Computed values

Crystal & Space group & System & Theory & Remark & Result \\
\hline
orthorhombic SrO$_3$ & Aea2 & (100) surface plane, 11.7 Å thick film & hybrid DFT (HSE06) & - & average nearest-neighbor distance 1.694 Å; film thickness t from the outermost nuclear positions 10.38 Å; shortest nearest-neighbor distance 1.419 Å \\
rhombohedral CoNiCu$_2$ & R$\bar{3}$m & (11$\bar{2}$0) surface plane, 4.9 Å thick film & DFT (PBEsol) & - & average nearest-neighbor distance 2.374 Å; film thickness t from the outermost nuclear positions 3.658 Å; shortest nearest-neighbor distance 2.301 Å \\
WRu$_3$Al$_2$ & - & (110)-oriented film, film thickness ~8 Å, {110}-oriented with respect to the parent cubic axes, Cu in place of the outermost Al & DFT (PBEsol) & - & average nearest-neighbor distance 2.530 Å; thickness d from the bottommost to the topmost atom 6.486 Å; distance from a substituted site to the nearest host atom in the film 2.584 Å \\
MnFe2Co & P-6m2 & (11-20) surface, 7.3 Å film & DFT (PBEsol) & doubtful & average nearest-neighbor distance 2.344 Å; film thickness t from the outermost nuclear positions 6.108 Å; shortest nearest-neighbor distance 2.290 Å \\
BaCuSn & C2/m & (110) surface, 16.6 Å film & DFT (PBEsol) & - & average nearest-neighbor distance 2.743 Å; film thickness t from the outermost nuclear positions 15.28 Å; shortest nearest-neighbor distance 2.420 Å \\
tetragonal Rh$_4$Ni$_5$ & I4/mmm & (100) surface plane, 11.6 Å thick film & DFT (r2SCAN) & - & average nearest-neighbor distance 2.497 Å; film thickness t from the outermost nuclear positions 10.31 Å; shortest nearest-neighbor distance 2.359 Å \\
CsVSSe2 & P-1 & (010) surface, 19.7 Å film & DFT (r2SCAN) & - & average nearest-neighbor distance 2.536 Å; film thickness t from the outermost nuclear positions 18.80 Å; shortest nearest-neighbor distance 2.198 Å \\
tetragonal Zr$_4$PtCu & P4/mmm & (110) surface plane, 9.3 Å thick film & DFT (r2SCAN) & - & average nearest-neighbor distance 2.764 Å; film thickness t from the outermost nuclear positions 6.976 Å; shortest nearest-neighbor distance 2.728 Å \\
tetragonal SrCuSeF & P4/nmm & (100) surface plane, 6.0 Å thick film & hybrid DFT (HSE06) & - & average nearest-neighbor distance 2.391 Å; film thickness t from the outermost nuclear positions 4.444 Å; shortest nearest-neighbor distance 2.359 Å \\
monoclinic Y$_3$Au$_2$Ge$_4$ & C2/m & (110) surface plane, 8.0 Å thick film & DFT (r2SCAN) & - & average nearest-neighbor distance 2.625 Å; film thickness t from the outermost nuclear positions 6.495 Å; shortest nearest-neighbor distance 2.470 Å \\
monoclinic TlZnCl$_3$ & C2/m & (001) surface plane, 4.9 Å thick film & hybrid DFT (HSE06) & - & average nearest-neighbor distance 2.422 Å; film thickness t from the outermost nuclear positions 2.591 Å; shortest nearest-neighbor distance 2.221 Å \\
Mg3Au2Ag2 & R-3m & (10-11) surface, 11.7 Å film & DFT (r2SCAN) & - & average nearest-neighbor distance 2.737 Å; film thickness t from the outermost nuclear positions 10.79 Å; shortest nearest-neighbor distance 2.640 Å \\
rhombohedral Pt$_3$Ni$_4$ & R$\bar{3}$m & (11$\bar{2}$0) surface plane, 5.3 Å thick film & DFT (r2SCAN) & - & average nearest-neighbor distance 2.455 Å; film thickness t from the outermost nuclear positions 4.122 Å; shortest nearest-neighbor distance 2.345 Å \\
tetragonal VMn$_2$Zn & P4/mmm & (110) surface plane, 6.2 Å thick film & DFT (PBEsol) & doubtful & average nearest-neighbor distance 2.461 Å; film thickness t from the outermost nuclear positions 4.353 Å; shortest nearest-neighbor distance 2.418 Å \\
CrB-type YGe & Cmcm & (100) surface, 6.4 Å film & DFT (r2SCAN) & - & average nearest-neighbor distance 2.771 Å; film thickness t from the outermost nuclear positions 4.361 Å; shortest nearest-neighbor distance 2.536 Å \\
Sc4IrCu2Zn & R-3m & (10-10) surface, 6.6 Å film & DFT (r2SCAN) & - & average nearest-neighbor distance 2.663 Å; film thickness t from the outermost nuclear positions 5.357 Å; shortest nearest-neighbor distance 2.526 Å \\